Computed values

Task: estimate the HSE06 on r2SCAN+rVV10 geometries result for monoclinic (P21/c) Hf0.5Zr0.5O2 with Sn on 12.5% of the cation sites (stress-free, one quasi-random Hf14Zr14Sn4O64 cell) (remark: not checked against measurements).
Answer: calculated band gap (counting any defect levels) 5.1 eV

Task: estimate the HSE06 on r2SCAN+rVV10 geometries result for wurtzite AlN with 33.3% Gd on the cation sublattice (-3% biaxially strained (0001) film, disorder represented by a single Al32Gd16N48 SQS, concerted polarization flip through the flat-layered hexagonal structure) (remark: 4f levels left out).
Answer: calculated band gap (at the transition state) 2.2 eV

Task: estimate the HSE06 on r2SCAN+rVV10 geometries result for Nd-doped rutile TiO2 with 2 Nd replacing Ti and 1 O vacancy per 8 formula units (relaxed to zero stress, lowest-energy configuration sampled, SG P1) (remark: not checked against measurements; the rutile cell is partly reconstructed; 4f levels left out).
Answer: calculated band gap 4.3 eV

Task: estimate the r2SCAN+rVV10 result for the 180° domain wall on (11-20) in wurtzite ZnSe (the armchair inversion boundary) (remark: not checked against measurements; small changes of the gap are unreliable).
Answer: calculated band gap (of a single domain, on the supercell's k-mesh) 1.9 eV, calculated band gap (with the walls, on the supercell's k-mesh) 2.0 eV, valence band edge relative to a single domain's 0.00 eV and conduction band edge relative to a single domain's 0.04 eV

Task: estimate the HSE06 on r2SCAN+rVV10 geometries result for the planar-constrained layered hexagonal phase of Al0.67Sc0.33N with 8.33% of the cations replaced by Mg and 8.33% of the anions by O (fully relaxed, single Al28Sc16Mg4N44O4 SQS) (remark: this method missed its lab check).
Answer: calculated band gap (counting any defect levels) 2.9 eV

Task: estimate the r2SCAN+rVV10 result for tetragonal (P42/nmc) HfO2 with Ce on 18.8% of the cation sites (stress-free, one quasi-random Hf26Ce6O64 cell) (remark: not checked against measurements; the tetragonal cell is distorted, and is tetragonal only on average).
Answer: calculated band gap (counting any defect levels) 2.2 eV

Q: What does r2SCAN give for planar-constrained hexagonal h-AlN with 8.33% of the cations replaced by Sc (wz (0001) in-plane lattice, ε∥ = -3%, 1 SQS, Al44Sc4N48) (remark: the same calculation in HSE06 missed its lab check)?
A: The calculated band gap (counting any defect levels) is 3.2 eV.

Q: What does HSE06 on r2SCAN+rVV10 geometries give for monolayer PtSe2 on monolayer GaSe in antiparallel AbbA CbA stacking (registry given bottom first, anions in caps, strained to a shared lattice constant a) (remark: not checked against measurements)?
A: The calculated band gap is 1.8 eV.